DFT results

Ba6CaMg (space group I4/mmm) by DFT (r2SCAN) (remark: doubtful: it relaxed to a cell whose proportions differ from the given one's by over 8%) => formation energy per atom 0.04 eV/atom